First-principles data

According to LAK, V_O in TiN(001)/m-HfO₂(010)/TiN(001) with 7.5 additional O/nm² (7.1 Å from the electrode's outer plane at interface 1, in the monoclinic HfO2, at a site bonded to 4 Hf, 9.4×10¹³ per cm²) (remark: one site in one model; only metastable here) has a charge state at the electrode's Fermi level of 1 e and a number of Bader electrons that the electrode gains from the defect of 0.36.
According to HSE06 hybrid DFT, W on the Hf site adjacent to an O interstitial in HfZrO₄ in Pc (polar orthorhombic phase, Hf and Zr in alternate (001) planes, charge -1, spin 1/2, about C1 symmetry, nucleus: Hf with 7 O at 2.02 to 2.35 Å, 3.66 Å from the atom with the most spin) has a net spin on the atom (in its Voronoi cell) of 0.005 electrons and a net d spin on the atom (in its PAW sphere) of 0.005 electrons.
According to r2SCAN meta-GGA, an extra C atom in amorphous Ir45Ta55 (in one cell, at the highest saddle of the easiest endless path, with nearby atoms Ir 1.99, Ta 2.07, Ta 2.22, Ta 2.24, Ta 2.45 Å away) (remark: a learned potential made the glass) has a Bader charge of C of -1.33 e, a rough partial volume of C of 5.9 Å³ and a largest displacement of a host atom (one of Ir) of 0.57 Å.
At the GGA-PBEsol level, migration of the complex of substitutional P and a vacancy on Ni sites along the Σ3 (112) symmetric tilt grain boundary about [11̄0] in CsCl-structured NiAl (remark: not checked against measurements) shows a segregation energy from the same defect in bulk NiAl (negative if bound) of -1.12 eV.
At the GGA-PBEsol level, the band of the Hf-O stretch of O bonded to Hf (one mode per cell) at the reacting site after the step O-HfCl3* + O → O-HfOCl2* + Cl (earlier: HfCl4 binds at O-H and loses Cl as HCl) on α-cristobalite SiO2(101) with 4.9 single silanols per nm² (1.6 nm² cell) (remark: the product may have lower forms) shows a mean length of the stretching bonds of 1.945 Å.
According to r²SCAN+rVV10, single-layer Ga₂O₃ with an α-In₂Se₃-type structure (in a form with sixfold metals and the middle anion off-centre, on the polar form's lattice) (remark: not checked against measurements) has an energy relative to the polar form of 77.40 meV per 5-atom cell.
According to rev-vdW-DF2, the reaction SiCl4* → SiCl3* + Cl* on Co/Si-terminated CoSi(100) precovered with 2.6 acac per nm² (1.56 nm² cell, acac: acetylacetonate) (remark: this method missed its lab check on clean surfaces' barriers) has an activation barrier from the adsorbed reactant of 1.51 eV and an energy of the transition state relative to the gas-phase reactant of 1.08 eV.
At the r²SCAN+rVV10 level, perovskite-type SrZrO₃ in which zinc replaces 1 of the strontium atoms in 8 formula units (stress-free, space group Pm) (remark: not checked against measurements) shows an effective coordination number of Zn of 3.8, a largest displacement of Zn from its ideal site of 0.83 Å, a mean bond length of Zr of 2.098 Å, a shortest bond of Zr of 2.038 Å, an effective coordination number of Zr of 5.9 and a largest displacement of Zr from its ideal site of 0.12 Å.
According to r2SCAN meta-GGA, NbN in Fm3̄m (under a constant hydrostatic pressure of 4 GPa, in tension along [111], other stresses relaxed, stress and strain counted from the hydrostatic state) (remark: in r2SCAN the structure is unstable, or nearly so, even before it's strained) has a transverse strain (perpendicular to the load and to [1-10], at 45% tensile strain) of -9.0 %, a transverse strain (perpendicular to the load and to [1-10], at 47.5% tensile strain) of -9.1 %, a transverse strain (perpendicular to the load and to [1-10], at 50% tensile strain) of -9.3 %, a transverse strain (perpendicular to the load and to [1-10], at 52.5% tensile strain) of -9.4 %, a transverse strain (perpendicular to the load and to [1-10], at 55% tensile strain) of -9.5 % and a transverse strain (perpendicular to the load and to [1-10], at 57.5% tensile strain) of -9.6 %.
According to transition-state theory with Eckart tunneling on PBE0-D3(BJ)//ωB97X-D3(BJ), the gas-phase protolysis Pt(CH3)3Cp + PH3 → Pt(CH3)2(PH2)Cp + CH4 (remark: the same calculation in ωB97M-V missed its lab check on rates) has a log10 of the rate constant in cm³ molecule⁻¹ s⁻¹ (100 °C, high-pressure limit) of -34.8, a log10 of the rate constant in cm³ molecule⁻¹ s⁻¹ (200 °C, high-pressure limit) of -30.4, a log10 of the rate constant in cm³ molecule⁻¹ s⁻¹ (300 °C, high-pressure limit) of -27.5 and a log10 of the rate constant in cm³ molecule⁻¹ s⁻¹ (400 °C, high-pressure limit) of -25.4.
At the rev-vdW-DF2//r²SCAN+rVV10 level, the removal of one surface atom as MgBr2(g) on initially clean MgO(100) with 5.7 nm⁻² of O replaced, each by 2 Br (1.41 nm² cell) (remark: not checked against measurements; a rebuilt layer, which a real surface needn't reach; an upper bound) shows a removal energy (at the easiest site found, with any ligands taken from the surface) of 2.47 eV.
According to HSE06 hybrid DFT, C on the Al site in α-Al₂O₃ in R3̄c (net spin 0 μB at charge -1 and 1 μB at charge -2, in a metastable form at charge -1) (remark: it has rearranged away from the named sites; one charge is never the lowest (negative U); such energies were too low in their lab check) has a vertical emission energy if radiative (electron capture at charge -1) of 0.30 eV, a vertical photoionization energy (electron release from charge -2) of 5.14 eV, a vertical emission energy if radiative (hole capture at charge -2) of 2.98 eV and a vertical photoionization energy (hole release from charge -1) of 7.82 eV.
According to r2SCAN meta-GGA, Sn substituting for Si at the (113) twin boundary in C54 TiSi2 (substituting for Si 3.5 Å from the boundary plane, one solute atom per 0.72 nm², with a the shortest axis and c the longest) (remark: not checked against measurements) has a segregation energy from a substitutional site in bulk TiSi2 (negative if bound) of -0.11 eV.
At the BEEF-vdW on rev-vdW-DF2 geometries level, an ordered monolayer of the alcohol C4H10O (R-OH → RO* + ½ H2, R = butyl) on bare (111)-oriented iridium surface (remark: this kind of calculation missed its lab check) shows a packing density with the lowest energy per molecule (out of 3.93, 4.49 and 5.24) of 5.24 molecules/nm².
According to PW6B95-D3(BJ)//ωB97X-D3(BJ), the gas-phase conversion of MoCl₃F to MoCl₂F₂ via protonolysis by HF with release of HCl (remark: the same calculation in ωB97M-V missed its lab check on transition metals' reaction enthalpies) has a reaction enthalpy at 298 K of 15.7 kJ/mol.
At the LDA on r²SCAN+rVV10 geometries level, a freestanding HfO₂ membrane with (011) faces and 8 cation layers, derived from the polar oIII polymorph (Pca2_1) (polar axis c, with 1 × (O added as a peroxide) on each face per 37 Å² cell) (remark: not checked against measurements; includes the effect of the field from its faces' net charge; the bare film is only metastable; it may have no barrier to the lower form; only metastable) shows an energy change from the bare film (per O added as a peroxide, taking up O2, negative if favorable) of -0.313 eV.